Calculated properties

- CeInTe2 in R-3m: r2SCAN+rVV10 mean Bader charge (Ce) 1.66 e, mean Bader charge (In) 0.55 e, mean Bader charge (Te) -1.10 e